r2SCAN+rVV10 run on Sn6Te3Se2S (space group C2/m) finished: ε1 at 633 nm = -4.5, imaginary part of the dielectric constant at a wavelength of 633 nm = 58
r2SCAN meta-GGA run on Hf2Ni3Zn (space group P4mm) finished: reflectance at 450 nm = 48 %, reflectance at 550 nm = 47 %, reflectance at 633 nm = 46 %, reflectance at 650 nm = 46 %